Simulation summary

Q: What does r²SCAN give for InNbO4 in P2/c (at 300 K)?
A: The size of cubic forces relative to harmonic forces in per cent for classical thermal motion is 15, the 4ph percentage of the scattering rate of heat-carrying modes is 4 and the percentage of κ_lat carried by phonon coherences is 4.